Calculated properties

According to r2SCAN, Pr3Tl (space group No. 221) (remark: metallic, and in good metals electrons carry most of the heat) has a Pugh's ratio B/G of 1.79, a speed of sound (longitudinal) of 2.96 km/s, a transverse acoustic velocity of 1.68 km/s, an average sound velocity of 1.86 km/s, a Debye characteristic temperature of 175 K and a κL,min of 0.35 W/m·K.